Computed values

HSE06 gives neutral N in an interstitial position in rhombohedral BaPd2Bi3 (#166) (24-atom host supercell) a D(E) averaged from about 0.4 eV below to about 0.4 eV above EF of 0.339 states/eV per atom.
r2SCAN+SOC predicts that Zr8Bi (I4/mmm) has a D(E) averaged from about 0.4 eV below to about 0.4 eV above EF of 1.098 states/eV per atom.
LDA predicts that hexagonal Nb2FeGa3 (#194) has a D(E) averaged from about 0.4 eV below to about 0.4 eV above EF of 0.707 states/eV per atom, a spin polarisation in the vicinity of the Fermi level of -1.96 % and a highest spin moment of any atom of 0.355 μ_B.
LDA predicts that orthorhombic SrAu2Ga2 (#67) has a D(E) averaged from about 0.4 eV below to about 0.4 eV above EF of 0.436 states/eV per atom.
HISS predicts that a Cs atom occupying a Rb lattice site in tetragonal Rb2NaHgF6 (#87) (10% Cs substitution) (remark: doubtful: the average over energy may be far from the value at the Fermi level itself, and can even change the other way) has a D(E) averaged from about 0.4 eV below to about 0.4 eV above EF of 0.228 states/eV per atom.
r2SCAN+rVV10 gives Fe substituting for Mn (site 1 of 3) in MnGa (R-3m) (1 in 13) a D(E) averaged from about 0.4 eV below to about 0.4 eV above EF of 0.597 states/eV per atom, a spin polarisation in the vicinity of the Fermi level of -44.69 %, a net spin magnetization integrated over the cell of 40.8 μ_B and a highest spin moment of any atom of 3.479 μ_B.
r²SCAN gives tetragonal V4MoAl (#123) a D(E) averaged from about 0.4 eV below to about 0.4 eV above EF of 0.922 states/eV per atom.
vdW-DF3-opt1 gives neutral N in an interstitial position in cubic ZrPtNi4 (#216) (24-atom host supercell) a D(E) averaged from about 0.4 eV below to about 0.4 eV above EF of 0.970 states/eV per atom.
PBEsol gives a neutral missing Co atom in cubic MgVRuCo (#216) (32-atom host supercell) (remark: doubtful: the average over energy may be far from the value at the Fermi level itself, and can even change the other way) a D(E) averaged from about 0.4 eV below to about 0.4 eV above EF of 0.574 states/eV per atom.
PBEsol predicts that a Mg atom occupying a Sc lattice site in tetragonal ScHf2Pt2 (#127) (substitution level 1/6) has a D(E) averaged from about 0.4 eV below to about 0.4 eV above EF of 0.863 states/eV per atom.
PBEsol gives a neutral B vacancy in Pt2Ni3B2 (C2/m) (35-atom cell) a D(E) averaged from about 0.4 eV below to about 0.4 eV above EF of 0.754 states/eV per atom.
HSE06 gives tetragonal Zr5Te4 (#87) a D(E) averaged from about 0.4 eV below to about 0.4 eV above EF of 0.513 states/eV per atom.
PBEsol gives Al substituting for Ge (site 2 of 3) in La2PdAu3Ge4 (P-4m2) (1 in 16) a D(E) averaged from about 0.4 eV below to about 0.4 eV above EF of 0.432 states/eV per atom.
r²SCAN predicts that a neutral missing Ba atom (next to 10 Ba and 2 La) in tetragonal Ba8La (#139) (27-atom host supercell) has a D(E) averaged from about 0.4 eV below to about 0.4 eV above EF of 1.753 states/eV per atom.
vdW-DF2 predicts that In substituting for Ge in CaNiGe (P4/nmm) (1 in 8) has a D(E) averaged from about 0.4 eV below to about 0.4 eV above EF of 0.805 states/eV per atom.
optB86b-vdW predicts that a neutral missing Zr atom (4-fold site) in trigonal Zr6PtGe2 (#157) (27-atom host supercell) has a D(E) averaged from about 0.4 eV below to about 0.4 eV above EF of 0.970 states/eV per atom.
PBEsol predicts that a Mn atom occupying a Cu lattice site in hexagonal Cu3Sn (#194) (5.56% Mn substitution) has a D(E) averaged from about 0.4 eV below to about 0.4 eV above EF of 0.320 states/eV per atom, a spin polarisation in the vicinity of the Fermi level of -9.95 %, a net spin magnetization integrated over the cell of 3.41 μ_B and a highest spin moment of any atom of 3.271 μ_B.
optB88-vdW predicts that a neutral missing Sr atom (site 2 of 2) in trigonal Sr3TiFe2O9 (#164) (45-atom host supercell) has a D(E) averaged from about 0.4 eV below to about 0.4 eV above EF of 0.254 states/eV per atom, a spin polarisation in the vicinity of the Fermi level of -16.49 %, a net spin magnetization integrated over the cell of 20.52 μ_B and a highest spin moment of any atom of 3.303 μ_B.
PBEsol predicts that a P atom occupying a Se lattice site (site 2 of 2) in monoclinic Y5SbSe4 (#12) (substitution level 1/20) has a D(E) averaged from about 0.4 eV below to about 0.4 eV above EF of 0.456 states/eV per atom.
PBEsol gives a Sc atom occupying a Pt lattice site in orthorhombic platinum silicide (#62) (substitution level 1/16) a D(E) averaged from about 0.4 eV below to about 0.4 eV above EF of 0.292 states/eV per atom.
r²SCAN predicts that trigonal NiI3 (#150) has a D(E) averaged from about 0.4 eV below to about 0.4 eV above EF of 0.781 states/eV per atom, a spin polarisation in the vicinity of the Fermi level of 13.15 % and a highest spin moment of any atom of 1.209 μ_B.
r²SCAN predicts that neutral B in an interstitial position in tetragonal Rh8Al (#139) (27-atom host supercell) has a D(E) averaged from about 0.4 eV below to about 0.4 eV above EF of 1.212 states/eV per atom.
HSE06 predicts that Ta17RuC9 (R3m) has a D(E) averaged from about 0.4 eV below to about 0.4 eV above EF of 0.246 states/eV per atom.
HSE06 gives orthorhombic V6Cr2Mo3In (#71) a D(E) averaged from about 0.4 eV below to about 0.4 eV above EF of 0.548 states/eV per atom and a mixing energy relative to V6Cr5In and V6Mo5In in the Immm structure of 20.38 meV/atom.
r²SCAN predicts that tetragonal Cd4SnS5 (#139) has a D(E) averaged from about 0.4 eV below to about 0.4 eV above EF of 0.087 states/eV per atom.
r2SCAN+rVV10 gives Pd4GeSi3 (Pm) a D(E) averaged from about 0.4 eV below to about 0.4 eV above EF of 0.263 states/eV per atom.
r²SCAN predicts that tetragonal Sr2CaInN (#123) has a D(E) averaged from about 0.4 eV below to about 0.4 eV above EF of 0.787 states/eV per atom.
GFN1-xTB (tight binding) predicts that a Se atom occupying a S lattice site in 1T-niobium disulfide (#164) (5.56% Se substitution) (remark: doubtful: it relaxed to a cell whose proportions differ from the given one's by over 8%) has a D(E) averaged from about 0.4 eV below to about 0.4 eV above EF of 0.897 states/eV per atom.
LDA gives HfNbS2Te2 (Cm) (remark: doubtful: the average over energy may be far from the value at the Fermi level itself, and can even change the other way) a D(E) averaged from about 0.4 eV below to about 0.4 eV above EF of 0.484 states/eV per atom.
r²SCAN predicts that hexagonal Sr3Pt (#182) (remark: doubtful: the average over energy may be far from the value at the Fermi level itself, and can even change the other way) has a D(E) averaged from about 0.4 eV below to about 0.4 eV above EF of 0.626 states/eV per atom.
r2SCAN+rVV10+SOC predicts that rhombohedral Sc2HfN2 (#166) has a D(E) averaged from about 0.4 eV below to about 0.4 eV above EF of 0.525 states/eV per atom.
optPBE-vdW gives ZrSn3Se8 (P2/m) (remark: doubtful) a D(E) averaged from about 0.4 eV below to about 0.4 eV above EF of 0.245 states/eV per atom.